DFT results

W substituting for Si in Si2N2O (Cmc21) (1 in 24) was studied in LDA, where its total spin moment m$_{s}$ of the cell equals 2 Bohr magnetons and its largest on-site spin moment equals 1.483 Bohr magnetons.

Cu$_\text{i}^{0}$ in NbCl$_{2}$BrI (No. 71) (30-atom supercell) was studied in r²SCAN+rVV10, where its total spin moment m$_{s}$ of the cell equals 1 Bohr magnetons and its largest on-site spin moment equals 0.235 Bohr magnetons.

Within MS0, a neutral Ta interstitial in La2TaNbO8 (C2) (24-atom cell) is found to have a total spin moment m$_{s}$ of the cell of 1 Bohr magnetons and a largest on-site spin moment of 0.250 Bohr magnetons.

Within PBEsol, Va$_\text{Ga}^{0}$ (next to 1 N) in Ga$_{3}$NP$_{2}$ (No. 44) (30-atom supercell) (remark: doubtful: the moment doesn't fit the electron count, so bands are partly filled on this k-mesh) is found to have a total spin moment m$_{s}$ of the cell of 0.899 Bohr magnetons and a largest on-site spin moment of 0.224 Bohr magnetons.

Within r²SCAN+D4, N$_\text{i}^{0}$ in Ga$_{2}$AlBN$_{4}$ (No. 111) (32-atom supercell) is found to have a total spin moment m$_{s}$ of the cell of 1 Bohr magnetons and a largest on-site spin moment of 0.422 Bohr magnetons.

Within PBEsol, a neutral Cs vacancy (6-fold site) in Cs4Fe2O5 (C2/c) (44-atom cell) (remark: not the ground state) is found to have a total spin moment m$_{s}$ of the cell of 39 Bohr magnetons and a largest on-site spin moment of 3.474 Bohr magnetons.

P substituting for O in corundum-type V2O3 (R-3c) (1 in 24) was studied in HSE06, where its total spin moment m$_{s}$ of the cell equals 31 Bohr magnetons and its largest on-site spin moment equals 1.664 Bohr magnetons.

Ge$_\text{Al}$ in Rb$_{2}$NaAlH$_{6}$ (No. 225) (1-in-4 replacement) was studied in PBEsol (remark: doubtful), where its total spin moment m$_{s}$ of the cell equals 0.481 Bohr magnetons and its largest on-site spin moment equals 0.048 Bohr magnetons.